Computed values

Sc-Co-Ga compound Sc2Co3Ga (space group P-3m1), (11-22) face | DFT-r2SCAN | workfunction: 3.42 eV
MoPt2-type Pt2V(010) slab (space group Immm) | DFT-r2SCAN | workfunction: 5.10 eV
Ta3VP4 (tantalum vanadium phosphide) (space group P63/mmc), (10-18) face | DFT-r2SCAN | workfunction: 4.30 eV
TaB (tantalum boride) (space group Pnma), (102) face | DFT-r2SCAN | workfunction: 4.34 eV; vs lab value: TaB (Cmcm): work function = 2.89 eV
Ca-Ir compound Ca3Ir2 (space group R-3), (10-10) face | DFT-r2SCAN | workfunction: 2.98 eV
Ti-Cr compound TiCr2 (space group I4/mmm), (101) face | DFT-r2SCAN | workfunction: 3.80 eV
Ti4N5 (space group I4/m), (100) surface | DFT-r2SCAN | workfunction: 4.30 eV
SSbSc2(110) slab (space group Pnma) | DFT-r2SCAN | workfunction: 3.00 eV
CuPd2WTe4 (copper palladium tungsten telluride) (space group P-42m), (001) face | r2SCAN+rVV10 | workfunction: 4.31 eV
CaFe4P2 (calcium iron phosphide) (space group P42/mnm), (100) face | DFT-r2SCAN | workfunction: 4.61 eV
Mn-Co compound MnCo (space group Pm-3m), (210) face | DFT-r2SCAN | workfunction: 4.04 eV
Ti-Pt-Cd compound TiPt2Cd (space group Pmmn), (001) face | DFT-r2SCAN | workfunction: 4.41 eV
Nb-Co-Os-Sn compound Nb2CoOsSn2 (space group I-42d), (101) face | DFT-r2SCAN | workfunction: 4.26 eV
Pd5Cu2Si (palladium copper silicide) (space group Pbam), (201) face | DFT-r2SCAN | workfunction: 4.87 eV
Ti-Al compound Ti3Al25 (space group R-3m), (0001) face | DFT-r2SCAN | workfunction: 3.92 eV
Ca-Sc-Sn compound Ca3Sc2Sn3 (space group P63/mcm), (10-10) face | DFT-r2SCAN | workfunction: 3.04 eV
Co-Pt compound Co12Pt17 (space group I-43m), (110) face | DFT-r2SCAN | workfunction: 5.22 eV
Th3UC4 (thorium uranium carbide) (space group P4/mmm), (110) face | r2SCAN+rVV10 | workfunction: 2.43 eV
Sr3RhPt2Sn3 (space group P-62m), (10-10) surface | DFT-r2SCAN | workfunction: 2.52 eV
Ti5V4C6 (space group C2/m), (101) surface | DFT-r2SCAN | workfunction: 3.78 eV
NaCo2O4 (sodium cobalt oxide) (space group R-3m), (0001) face | DFT-r2SCAN | workfunction: 2.02 eV
Pd-Al compound PdAl3 (space group Cmcm), (131) face | DFT-r2SCAN | workfunction: 4.35 eV
La4NiS3 (lanthanum nickel sulfide) (space group P2/c), (121) face, non-spin-polarized | DFT-r2SCAN | workfunction: 2.67 eV
CuGa4NbTiZn(112) slab (space group P4/mmm) | DFT-r2SCAN | workfunction: 4.56 eV
BNTi2(10-10) slab (space group P63mc) | DFT-r2SCAN | workfunction: 3.57 eV
Nb2S4SeSn(100) slab (space group P21/c) | r2SCAN+rVV10 | workfunction: 6.15 eV
Ti10O19 (space group C2/m), (010) surface | DFT-PBEsol | workfunction: 4.27 eV
BSZr2 MAX phase(10-10) slab | DFT-r2SCAN | workfunction: 3.80 eV
D022 Al3Ta(112) slab (space group I4/mmm) | DFT-r2SCAN | workfunction: 4.36 eV; vs lab value: Al3Ta (phase not stated): work function = 3 eV (1500 K, approximate)
SbSc5Te5(010) slab (space group C2/m) | r2SCAN+rVV10 | workfunction: 3.79 eV
Ba-Ir-Bi compound BaIr4Bi12 (space group Im-3), (310) face | r2SCAN+rVV10 | workfunction: 4.23 eV
Sc4Ta2N7 (scandium tantalum nitride) (space group I4/mmm), (110) face | r2SCAN+rVV10 | workfunction: 3.24 eV